* clean tungsten (110) surface, reaction C11H19O2* + H2 → Hthd + H* at a full inhibitor layer of 2,2,6,6-tetramethyl-3,5-heptanedione (enol) (bound by Hthd → C11H19O2* + ½ H2; 1.3 per nm²), cell footprint 1.48 nm²: rev-vdW-DF2//r²SCAN+rVV10 (remark: r2SCAN+rVV10 missed its lab check on layers' densities and losses) activation barrier relative to the adsorbed state 0.66 eV, ETS relative to the separated reactants 0.56 eV, maximum barrier from a local minimum on the reaction path 1.82 eV, energy of the adsorbed products relative to the separated reactants 0.16 eV, ΔE_rxn (separated reactants → separated products) 2.55 eV, desorption energy of the gaseous by-product 2.39 eV
* amorphous HfO₂ with 6.7×10¹⁴ OH/cm², reaction [C8H17O3P]* + HfCl4 → Cl* + [C8H17O3P]HfCl3* at a full inhibitor layer of octylphosphonic acid (bound by OctPO3H2 + OH* → PC8H17O3* + H* + H2O; 5.0 per nm²), cell footprint 1.19 nm²: HSE06-D3(BJ)//r²SCAN+rVV10 (remark: not checked against measurements; one patch of a glass that a learned potential made; the reference layer relaxed to a lower form) energy of the adsorbed products relative to the separated reactants 0.48 eV
* amorphous SiO₂ with 4.1×10¹⁴ OH/cm², bis(1-dimethylamino-2-propoxo)nickel adsorbed on a full inhibitor layer of (dimethylamino)trimethylsilane (bound by SiMe3(NMe2) + H* → SiC3H9* + C2H7N; 2.8 per nm²), less one molecule per cell,, surface cell area 1.45 nm², p = 10 Pa: transition-state theory on optB88-vdW//r²SCAN+rVV10 (remark: not checked against measurements; one patch of a glass that a learned potential made; the slab has a lower form; with estimated vibrations) log10 of the equilibrium fractional coverage by the intact molecule at 250 °C, ignoring reactions -4.2
* TiN (100), bare, full inhibitor layer of CF3C2H4SH (bound by CF3C2H4SH → C3H4SF3* + ½ H2), 1.78 nm² slab cell, inhibitor loading 5.6 molecules/nm²: r²SCAN+rVV10 (remark: its electronic state is in doubt; the full layer is bonded otherwise than a lone molecule) mean S-Ti bond length to the surface 2.61 angstrom, average Bader charge on each molecule's largest adsorbed fragment -0.52 e, change in the surface-normal dipole moment per cell compared with the uninhibited surface, positive if its positive end is on the vacuum side -2.96 e Å